crystal & case & theory & remark & valence band edge relative to the wurtzite VBM, with levels aligned at the anions [eV] & CBO with respect to the wurtzite phase (anion-aligned, positive if higher than in wurtzite) [eV] \\
\hline
zinc blende ZnS with Mg on 41.7% of the cation sites & stress-free, one quasi-random Zn28Mg20S48 cell & HSE06 on r2SCAN+rVV10 geometries & not checked against measurements & -0.02 & -0.06 \\
ZB AlN containing 16.7% lithium and 16.7% tantalum (cation basis) & zero pressure, one Al$_{32}$Li$_{8}$Ta$_{8}$N$_{48}$ SQS & HSE06 on r2SCAN+rVV10 geometries & not checked against measurements & -0.09 & -0.24 \\
layered hexagonal ZnO alloyed with Na and In (16.7% and 16.7% of the cation sublattice, respectively), flat layers imposed & zero pressure, one Zn$_{32}$Na$_{8}$In$_{8}$O$_{48}$ SQS & HSE06 on r2SCAN+rVV10 geometries & not checked against measurements & -0.08 & 0.14 \\
layered hexagonal (held flat) GaN with Be on 25% of the cation sites and Si on 25% of the cation sites & stress-free, one quasi-random Ga24Be12Si12N48 cell & HSE06 on r2SCAN+rVV10 geometries & not checked against measurements & 1.11 & -0.33 \\